DFT results

With PBEsol, we obtain for substitutional V (Au site) at the 1/2⟨110⟩ dislocation of 60° character in Au (Fm-3m) (Burgers vector b = 1/2⟨110⟩, ξ = ⟨110⟩, glide on (111), linear defect density of 1 per 8.7 Å) a nearest-neighbor distance of V at the dislocation core of 2.78 Å, a Löwdin Q(V), core site of 0.22 e, a Hirshfeld moment on the V atom at the dislocation core of 2.15 μ_B, a lowest-energy site to core center distance of 5.5 Å and a ΔV/V (Voronoi) of its most favorable site in the clean core of -0.7 %.

With PBEsol, we obtain for V replacing Mo at a ⟨100⟩ dislocation of edge character in Mo (Im-3m) (slip vector ⟨100⟩ on (011), line sense along ⟨011⟩, one defect per 8.9 Å of dislocation length) a nearest-neighbor distance of V at the dislocation core of 2.46 Å, a Löwdin Q(V), core site of 0.25 e, a lowest-energy site to core center distance of 1.7 Å and a ΔV/V (Voronoi) of its most favorable site in the clean core of -6.2 %.